Computed values

| compound | symmetry | method | remark | ΔH_mix relative to CrNi5 (Amm2) and CrMn5 (Amm2) [meV atom⁻¹] |
|---|---|---|---|---|
| CrMnNi4 | Amm2 | MACE-MPA-0 (machine-learned potential) | doubtful: the cell and its end members may not have kept one structure | -10.17 |